Calculated properties

At the binary-encounter-Bethe (BEB) theory on G0W0 levels//ωB97X-D3(BJ) level, gaseous MoS2 (name: molybdenum disulfide) (remark: not checked against measurements) shows an electron-impact total ionization cross section (TICS) at 70 eV of 14.1 Å², an electron-impact total ionization cross section (TICS) at 100 eV of 13.2 Å², an electron-impact total ionization cross section (TICS) at 200 eV of 9.89 Å², an electron-impact total ionization cross section (TICS) at 500 eV of 5.58 Å² and an electron-impact total ionization cross section (TICS) at 1000 eV of 3.33 Å². According to HISS, a pair made of H at an interstitial site and a substitutional Si impurity at the Al site in sapphire (Al2O3) (overall spin moment 1 μB when the defect charge is -1, 0 μB when it is -2, metastable arrangement when it is -2) (remark: such values missed their lab check) has a vertical optical transition energy for electron ionization at q = -2 of 3.36 eV and a vertical emission energy for radiative capture of a hole by the defect in charge state -2 of 6.09 eV.